crystal, symmetry, method, ρ [g/cm^3], energy above the lowest-energy combination of other phases [meV per atom], cohesive energy per atom [eV per atom], DOS at the Fermi level [per eV per atom]
hexagonal ThAgIn, "P63mc, hexagonal", PBE, 9.35, 47, 3.94, 0.15